{"formula": "B1 C3 Ta8", "sg": "No. 89", "xc": "TPSS", "remark": "doubtful: it includes the strain energy of another functional's geometry", "mixing energy relative to Ta2B and Ta2C in the I4/mcm structure [meV per atom]": -3.427}